With PBEsol, harmonic, we obtain for YCuSe2 (R3m) (element: Cu) a lowest zone-centre optic phonon wavenumber calculated with PBEsol (negative when imaginary) of 63 cm^-1, an ω_max(Γ) (PBEsol, no NAC) of 238 cm^-1, a lowest cell-doubling zone-boundary phonon frequency from PBEsol (imaginary frequencies given as negative) of 25 cm^-1, a GGA-PBEsol frequency of the leading phonon instability (negative, 0 if absent) of 0 cm^-1, a maximum phonon frequency (PBEsol) of 268 cm^-1 and a mean vibrational frequency calculated with the PBEsol functional of 136 cm^-1.

Calculations on YAgSe2 (P3m1) (element: Ag) with PBEsol, harmonic yield a lowest zone-centre optic phonon wavenumber calculated with PBEsol (negative when imaginary) of 63 cm^-1, an ω_max(Γ) (PBEsol, no NAC) of 208 cm^-1, a lowest cell-doubling zone-boundary phonon frequency from PBEsol (imaginary frequencies given as negative) of 18 cm^-1, a GGA-PBEsol frequency of the leading phonon instability (negative, 0 if absent) of 0 cm^-1, a maximum phonon frequency (PBEsol) of 230 cm^-1 and a mean vibrational frequency calculated with the PBEsol functional of 122 cm^-1.